Computed values

formula; symmetry; case; theory; energy relative to the R-3 order with 67% unlike pairs [meV/atom]
TiAl2BaO6; R-3, #148; R-3 ordering, 33% unlike pairs; MACE-MPA-0 (machine-learned potential); 46.33